According to r²SCAN, SnPtMgCa [#38] has a resistivity times mean free path along worst axis of 35.6 ×10⁻¹⁶ Ω m².

According to r²SCAN, Tm3Pt2Ga9 [Immm] has a resistivity times mean free path along worst axis of 35.0 ×10⁻¹⁶ Ω m².

At the r²SCAN level, GaMg₁₄Sb [#38] shows a resistivity times mean free path along worst axis of 18.0 ×10⁻¹⁶ Ω m².

According to r²SCAN, ZnPtPdNi [#119] has a resistivity times mean free path along worst axis of 11.3 ×10⁻¹⁶ Ω m² and a spin polarisation of current of 62 %.

At the r²SCAN level, Al₅Rh₂Hf [#139] shows a resistivity times mean free path along worst axis of 27.7 ×10⁻¹⁶ Ω m².

At the r²SCAN level, NiBaGe₃ [#107] shows a resistivity times mean free path along worst axis of 22.7 ×10⁻¹⁶ Ω m².

According to r²SCAN, AuHf₆Sb₂ [#189] has a resistivity times mean free path along worst axis of 75.7 ×10⁻¹⁶ Ω m².

According to r²SCAN, AuSc₄CSb [#63] has a resistivity times mean free path along worst axis of 47.4 ×10⁻¹⁶ Ω m².

At the r²SCAN level, CuPt₃La₂Sb₄ [#115] shows a resistivity times mean free path along worst axis of 44.5 ×10⁻¹⁶ Ω m².

At the r²SCAN level, MnW₄Ta₅ [#123] shows a resistivity times mean free path along worst axis of 13.5 ×10⁻¹⁶ Ω m².

At the r²SCAN level, Pt₁₂VTi₃ [#123] shows a resistivity times mean free path along worst axis of 34.4 ×10⁻¹⁶ Ω m² and a spin polarisation of current of 1 %.

At the r²SCAN level, Ti₃CTe [#63] shows a resistivity times mean free path along worst axis of 43.1 ×10⁻¹⁶ Ω m².